Calculated properties

## atomic F on N-precovered Ir(111) (3.9 N/nm²), 1.03 nm² cell
r²SCAN+rVV10//rev-vdW-DF2 results
remark: the same calculation in rev-vdW-DF2 missed its lab check on clean surfaces
surface binding energy of the adsorbate, E_b (negative if bound): -3.51 eV
change in adsorption energy relative to the clean surface (positive = weaker binding): 0.00 eV

## adsorbed Cl atom on the Ru/Si-terminated RuSi(110) surface (CsCl-type lattice) pre-dosed with 14.4 F per nm², 0.97 nm² cell
RPBE//rev-vdW-DF2 results
remark: the same calculation in rev-vdW-DF2 missed its lab check on clean surfaces; the surface itself rearranges; the layer rearranges into a lower form than its reference; an adsorbed state may be short-lived; the layer has a lower arrangement that the search missed; the search may have missed a lower arrangement of the layer; may include a further rebuilding of the surface; the layer is metastable
surface binding energy of the adsorbate, E_b (negative if bound): -1.14 eV